{"formula": "apatite-type Sr5V3O12Br", "case": "temperature: 300 K", "xc": "DFT-r2SCAN", "ω at 50% κ_ph accumulation [cm⁻¹]": 44}
{"formula": "Mn4P6N12S", "sg": "I-43m, cubic", "case": "temperature: 600 K", "xc": "DFT-r2SCAN", "ω at 50% κ_ph accumulation [cm⁻¹]": 62, "ω at 90% κ_ph accumulation [cm⁻¹]": 213}
{"formula": "TiSnO4", "sg": "I4_1md, tetragonal", "case": "temperature: 300 K", "xc": "DFT-r2SCAN", "ω at 50% κ_ph accumulation [cm⁻¹]": 84, "ω at 90% κ_ph accumulation [cm⁻¹]": 262}
{"formula": "Na2CaP4O12", "sg": "P4/nbm, tetragonal", "case": "temperature: 300 K", "xc": "DFT-r2SCAN", "ω at 90% κ_ph accumulation [cm⁻¹]": 463}
{"formula": "alpha-cristobalite SiO2", "sg": "P41212", "case": "at 300 K", "xc": "DFT-r2SCAN", "ω at 50% κ_ph accumulation [cm⁻¹]": 90, "ω at 90% κ_ph accumulation [cm⁻¹]": 382}
{"formula": "KEr(SO4)2", "sg": "P2_1/c, monoclinic", "case": "temperature: 300 K", "xc": "DFT-r2SCAN", "ω at 90% κ_ph accumulation [cm⁻¹]": 175}
{"formula": "CaNi3(CO3)4", "sg": "R32", "case": "at 600 K", "xc": "r2SCAN+U", "ω at 50% κ_ph accumulation [cm⁻¹]": 108}
{"formula": "SrAl2O(BO3)2", "sg": "R-3c, rhombohedral", "case": "temperature: 300 K", "xc": "DFT-r2SCAN", "ω at 50% κ_ph accumulation [cm⁻¹]": 83, "ω at 90% κ_ph accumulation [cm⁻¹]": 292}
{"formula": "Na2S2O7", "sg": "P-1", "case": "at 300 K", "xc": "DFT-r2SCAN", "ω at 50% κ_ph accumulation [cm⁻¹]": 64}
{"formula": "Cd3Al2Si3O12 garnet", "case": "temperature: 600 K", "xc": "DFT-r2SCAN", "ω at 50% κ_ph accumulation [cm⁻¹]": 56, "ω at 90% κ_ph accumulation [cm⁻¹]": 311}
{"formula": "Ba2BN2F", "sg": "Pnma, orthorhombic", "case": "temperature: 300 K", "xc": "DFT-r2SCAN", "ω at 50% κ_ph accumulation [cm⁻¹]": 37}
{"formula": "CaFeSn(PO4)3", "sg": "R3c, rhombohedral", "case": "temperature: 300 K", "xc": "r2SCAN+U", "ω at 90% κ_ph accumulation [cm⁻¹]": 169}
{"formula": "Sr(N3)2", "sg": "Fddd, orthorhombic", "case": "temperature: 300 K", "xc": "DFT-r2SCAN", "ω at 50% κ_ph accumulation [cm⁻¹]": 56, "ω at 90% κ_ph accumulation [cm⁻¹]": 143}
{"formula": "chantalite (CaAl2SiO4(OH)4)", "case": "temperature: 300 K", "xc": "DFT-r2SCAN", "ω at 90% κ_ph accumulation [cm⁻¹]": 288}
{"formula": "Y2(CN2)3", "sg": "R-3c, rhombohedral", "case": "temperature: 300 K", "xc": "DFT-r2SCAN", "ω at 90% κ_ph accumulation [cm⁻¹]": 175}
{"formula": "AgRu2(P2O7)2", "sg": "P-1, triclinic", "case": "temperature: 300 K", "xc": "DFT-r2SCAN", "ω at 50% κ_ph accumulation [cm⁻¹]": 134}
{"formula": "RbAlSiO4", "sg": "Pna2_1, orthorhombic", "case": "temperature: 300 K", "xc": "DFT-r2SCAN", "ω at 50% κ_ph accumulation [cm⁻¹]": 155}
{"formula": "GeO2", "sg": "I-4m2, tetragonal", "case": "temperature: 300 K", "xc": "DFT-r2SCAN", "ω at 50% κ_ph accumulation [cm⁻¹]": 59, "ω at 90% κ_ph accumulation [cm⁻¹]": 156}
{"formula": "In3GaO6", "sg": "Ia-3, cubic", "case": "temperature: 600 K", "xc": "DFT-r2SCAN", "ω at 50% κ_ph accumulation [cm⁻¹]": 56, "ω at 90% κ_ph accumulation [cm⁻¹]": 134}
{"formula": "CaMnP4O12", "sg": "C2/c, monoclinic", "case": "temperature: 300 K", "xc": "r2SCAN+U", "ω at 90% κ_ph accumulation [cm⁻¹]": 254}
{"formula": "SrSO4", "sg": "P21/c", "case": "at 600 K", "xc": "DFT-r2SCAN", "ω at 90% κ_ph accumulation [cm⁻¹]": 244}
{"formula": "Sc2(SeO3)3", "sg": "P6_3/m, hexagonal", "case": "temperature: 300 K", "xc": "DFT-r2SCAN", "ω at 90% κ_ph accumulation [cm⁻¹]": 166}
{"formula": "Tb2Cu(SO4)2(OH)4", "sg": "P2_1/c, monoclinic", "case": "temperature: 300 K", "xc": "DFT-r2SCAN", "ω at 50% κ_ph accumulation [cm⁻¹]": 53}
{"formula": "CsCaP3O9", "sg": "Pnma, orthorhombic", "case": "temperature: 300 K", "xc": "DFT-r2SCAN", "ω at 50% κ_ph accumulation [cm⁻¹]": 39}
{"formula": "Y2Mo3O12", "sg": "Pba2", "case": "at 300 K", "xc": "DFT-r2SCAN", "ω at 90% κ_ph accumulation [cm⁻¹]": 174}
{"formula": "EuCO3", "sg": "Pnma", "case": "at 300 K", "xc": "DFT-r2SCAN", "ω at 90% κ_ph accumulation [cm⁻¹]": 168}
{"formula": "KNaTeO3·3H2O", "sg": "P31c", "case": "at 300 K", "xc": "DFT-r2SCAN", "ω at 90% κ_ph accumulation [cm⁻¹]": 116}
{"formula": "natroxalate (Na2C2O4)", "case": "temperature: 300 K", "xc": "DFT-r2SCAN", "ω at 50% κ_ph accumulation [cm⁻¹]": 70}
{"formula": "filled skutterudite CeFe4P12", "sg": "Im-3, cubic", "case": "temperature: 300 K", "xc": "DFT-r2SCAN", "ω at 50% κ_ph accumulation [cm⁻¹]": 145, "ω at 90% κ_ph accumulation [cm⁻¹]": 264}
{"formula": "CoP2O6", "sg": "C2/c, monoclinic", "case": "temperature: 600 K", "xc": "r2SCAN+U", "ω at 50% κ_ph accumulation [cm⁻¹]": 66}
{"formula": "CaH2P2O7", "sg": "C2/c, monoclinic", "case": "temperature: 300 K", "xc": "DFT-r2SCAN", "ω at 90% κ_ph accumulation [cm⁻¹]": 144}
{"formula": "Cu2CoF6", "sg": "Cc, monoclinic", "case": "temperature: 300 K", "xc": "r2SCAN+U", "ω at 50% κ_ph accumulation [cm⁻¹]": 48, "ω at 90% κ_ph accumulation [cm⁻¹]": 287}